{"compound": "Pb₇STe₆", "space_group": "C2/m, monoclinic", "system": "neutral S interstitial, 42-atom cell, from the pure elements", "method": "PET-OMat-S (machine-learned potential)", "defect formation energy [eV]": 0.71}
{"compound": "Cr₃GaC₂", "space_group": "P6₃/mmc, hexagonal", "system": "neutral Ga-on-Cr antisite (6-fold site), 48-atom cell, from the pure elements", "method": "DFT (PBEsol)", "defect formation energy [eV]": 3.26}
{"compound": "InGaB₂P₄", "space_group": "Amm2, orthorhombic", "system": "neutral Ga interstitial, 32-atom cell, from the pure elements", "method": "r2SCAN meta-GGA", "defect formation energy [eV]": 3.26}
{"compound": "ordered Ge₀.₀₆₂₅Si₀.₉₃₇₅", "space_group": "R3, rhombohedral", "system": "neutral Si vacancy (site 6 of 7), 32-atom cell, Si-rich", "method": "PET-OMAD-S (machine-learned potential)", "defect formation energy [eV]": 1.47}
{"compound": "BaIn₂O₄", "space_group": "Fd3̄m, cubic", "system": "neutral O vacancy, 28-atom cell, from the pure elements", "method": "r2SCAN meta-GGA", "defect formation energy [eV]": 4.14}
{"compound": "Ta₃Mo₂", "space_group": "P4/mmm, tetragonal", "system": "neutral O interstitial defect, 40-atom cell, Ta-rich", "method": "r²SCAN+D3(BJ)", "defect formation energy [eV]": -3.17}
{"compound": "ordered Mg₀.₅Hg₀.₅Se", "space_group": "P1, triclinic", "system": "neutral Hg vacancy (site 1 of 2), 32-atom cell, from the pure elements", "method": "AM05", "remark": "doubtful: it includes the strain energy of another functional's geometry", "defect formation energy [eV]": 1.48}
{"compound": "Ca₂CdSbBi", "space_group": "Cmc2₁, orthorhombic", "system": "neutral Sb-on-Cd antisite, 30-atom cell, from the pure elements", "method": "GAM", "remark": "doubtful: it includes the strain energy of another functional's geometry", "defect formation energy [eV]": 1.14}
{"compound": "Fe2CoPtB2", "space_group": "Fmm2", "system": "neutral B vacancy, 36-atom cell, from the pure elements", "method": "r2SCAN meta-GGA", "remark": "doubtful", "defect formation energy [eV]": 0.38}
{"compound": "Sn₂Ge₅", "space_group": "P1, triclinic", "system": "neutral Sn vacancy (site 2 of 4), 28-atom cell, Sn-rich", "method": "PET-MAD-S 1.6 (machine-learned potential)", "defect formation energy [eV]": 2.37}
{"compound": "MnIrCoAl", "space_group": "F-43m", "system": "neutral Ir vacancy, 32-atom cell, from the pure elements", "method": "DFT-LDA", "remark": "doubtful: it includes the strain energy of another functional's geometry", "defect formation energy [eV]": 2.15}
{"compound": "MoPd6Al", "space_group": "P4/mmm", "system": "neutral Pd vacancy (next to 4 Al and 8 Pd), 32-atom cell, from the pure elements", "method": "HSE06 hybrid DFT", "remark": "doubtful: it includes the strain energy of another functional's geometry", "defect formation energy [eV]": 1.72}
{"compound": "Ge₂Si", "space_group": "I4₁/amd, tetragonal", "system": "neutral Ge vacancy, 30-atom cell, Ge-rich", "method": "optB86b-vdW", "remark": "doubtful: it includes the strain energy of another functional's geometry", "defect formation energy [eV]": 2.89}
{"compound": "GaAl₇P₇As", "space_group": "Cm, monoclinic", "system": "neutral Li interstitial defect, 32-atom cell, from the pure elements", "method": "vdW-DF3-opt1", "remark": "doubtful: it includes the strain energy of another functional's geometry", "defect formation energy [eV]": 0.33}
{"compound": "InBi₂Te₄", "space_group": "R3̄m, rhombohedral", "system": "neutral Te-on-In antisite, 28-atom cell, from the pure elements", "method": "r²SCAN+D3(BJ)", "defect formation energy [eV]": 1.57}
{"compound": "In₂GaAl₃As₆", "space_group": "P3m1, trigonal", "system": "neutral As interstitial, 36-atom cell, from the pure elements", "method": "PET-OMat-S+D3(BJ) (machine-learned potential)", "defect formation energy [eV]": 2.53}
{"compound": "InMn₂GaO₆", "space_group": "R3, rhombohedral", "system": "neutral Ga-on-Mn antisite (site 1 of 2), 40-atom cell, from the pure elements", "method": "r²SCAN+rVV10", "remark": "doubtful: it includes the strain energy of another functional's geometry", "defect formation energy [eV]": 0.35}
{"compound": "Sc2Ti2Sn2O", "space_group": "I4/mmm", "system": "neutral N interstitial, 35-atom cell, from the pure elements", "method": "r2SCAN meta-GGA", "defect formation energy [eV]": -1.37}
{"compound": "Nb3WMo4", "space_group": "P4/mmm", "system": "neutral Nb vacancy (site 1 of 2), 32-atom cell, from the pure elements", "method": "DFT (PBEsol)", "defect formation energy [eV]": 4.82}
{"compound": "Y₂Rh₃PdIn₂", "space_group": "P3m1, trigonal", "system": "neutral Pd-on-Y antisite (next to 6 In, 1 Pd and 7 Rh), 32-atom cell, from the pure elements", "method": "DFT (PBEsol)", "defect formation energy [eV]": 2.54}
{"compound": "Ba₃Zn₄Ga₂", "space_group": "C2/m, monoclinic", "system": "neutral Ga vacancy, 27-atom cell, from the pure elements", "method": "HSE06 hybrid DFT", "remark": "doubtful: it includes the strain energy of another functional's geometry", "defect formation energy [eV]": 0.96}
{"compound": "Nb₂RuSi₂", "space_group": "C2/m, monoclinic", "system": "neutral Si vacancy, 30-atom cell, from the pure elements", "method": "r²SCAN+D3(BJ)", "defect formation energy [eV]": 3.88}
{"compound": "MgScSe₂", "space_group": "P3̄m1, trigonal", "system": "neutral Sc interstitial, 36-atom cell, from the pure elements", "method": "DFT (PBEsol)", "defect formation energy [eV]": 2.90}
{"compound": "CoCuAl₆", "space_group": "Pmmm, orthorhombic", "system": "neutral Cu-on-Co antisite, 32-atom cell, from the pure elements", "method": "r²SCAN+rVV10", "defect formation energy [eV]": 0.49}
{"compound": "Hf₃ZrS₄Se₄", "space_group": "P2/m, monoclinic", "system": "neutral Zr interstitial, 24-atom cell, from the pure elements", "method": "TM", "remark": "doubtful: it includes the strain energy of another functional's geometry", "defect formation energy [eV]": -1.69}
{"compound": "Fr₂GeP₂", "space_group": "Ibam, orthorhombic", "system": "neutral Ge-on-P antisite, 30-atom cell, from the pure elements", "method": "r2SCAN meta-GGA", "defect formation energy [eV]": 1.28}
{"compound": "BaPd₆Si₄", "space_group": "P6̄m2, hexagonal", "system": "neutral Pd vacancy (11-fold site), 33-atom cell, from the pure elements", "method": "r2SCAN meta-GGA", "defect formation energy [eV]": 2.00}
{"compound": "tricopper silicide (Cu₃Si)", "space_group": "C2/m, monoclinic", "system": "neutral Si vacancy, 32-atom cell, Cu-rich", "method": "r²SCAN+rVV10", "remark": "doubtful: it includes the strain energy of another functional's geometry", "defect formation energy [eV]": 0.70}
{"compound": "VSb₂Se₄", "space_group": "C2/m, monoclinic", "system": "neutral Sb vacancy (site 1 of 2), 28-atom cell, from the pure elements", "method": "r²SCAN+rVV10", "defect formation energy [eV]": 0.57}
{"compound": "Sr₂H₂BrI", "space_group": "P4mm, tetragonal", "system": "neutral Sr vacancy (site 1 of 2), 24-atom cell, from the pure elements", "method": "r2SCAN meta-GGA", "defect formation energy [eV]": 8.26}
{"compound": "Mn₃ZnF₈", "space_group": "C222, orthorhombic", "system": "neutral F vacancy (site 1 of 3), 36-atom cell, from the pure elements", "method": "r²SCAN+rVV10", "remark": "not the ground state", "defect formation energy [eV]": 5.63}
{"compound": "HfTiNi2Cu2Ga2", "space_group": "P-4m2", "system": "neutral Hf-on-Cu antisite, 32-atom cell, from the pure elements", "method": "rev-vdW-DF2", "remark": "doubtful: it includes the strain energy of another functional's geometry", "defect formation energy [eV]": 1.57}